PBEsol gives the point defect Ag_{Pd} (site 1 of 5) in Pd₁₂CuIn₃ (P4/mmm) (1 out of 24) a DOS within ~0.4 eV of EF of 0.753 states/eV per atom.

HSE06 predicts that the point defect Tl_{Al} (13-fold site) in Mn₂FeAl₃ (P4/mmm) (1 out of 12) has a DOS within ~0.4 eV of EF of 0.328 states/eV per atom, a spin polarization near the Fermi level of -40.75 %, a net magnetic moment of the simulation cell (spin only) of 31.7 Bohr magnetons and a largest local magnetic moment (spin contribution) of 3.833 Bohr magnetons.

PBEsol gives MnRh₆Ga (Pmmm) a DOS within ~0.4 eV of EF of 1.034 states/eV per atom and a largest local magnetic moment (spin contribution) of 2.644 Bohr magnetons.

HSE06 predicts that Mn substituting for Mg in MgYPd (P-62m) (1 in 9) has a DOS within ~0.4 eV of EF of 0.633 states/eV per atom, a spin polarization near the Fermi level of -1.28 %, a net magnetic moment of the simulation cell (spin only) of 4.723 Bohr magnetons and a largest local magnetic moment (spin contribution) of 4.567 Bohr magnetons.

HSE12s gives Ga substituting for Si (12-fold site) in Ti10Si7 (P-31m) (1 in 14) a DOS within ~0.4 eV of EF of 0.553 states/eV per atom.

MS-PBEl gives Sn substituting for In (site 1 of 2) in In2Al4N3P3 (P1) (1 in 4) a DOS within ~0.4 eV of EF of 0.131 states/eV per atom.

OFR2 predicts that the neutral point defect Oᵢ in Ca₃CuIn₃Si₂ (P31m) (simulation box of 27 atoms) has a DOS within ~0.4 eV of EF of 0.281 states/eV per atom.

r²SCAN predicts that the point defect Hf_{Ti} in Ti₂Cr₂AlC₃ MAX phase (8.33% Hf substitution) has a DOS within ~0.4 eV of EF of 0.396 states/eV per atom, a spin polarization near the Fermi level of 29.72 %, a net magnetic moment of the simulation cell (spin only) of 21.95 Bohr magnetons and a largest local magnetic moment (spin contribution) of 1.993 Bohr magnetons.